When an isolated Zn adatom at the A-type step (square microfacet) of Ni(111) is calculated with RPBE, the nearest-neighbor Ni distance at the step foot is 2.48 angstrom, the Bader charge at the foot of the step is 0.23 e and the Hirshfeld spin moment, absolute value, at the step's foot is 0.06 μ_B.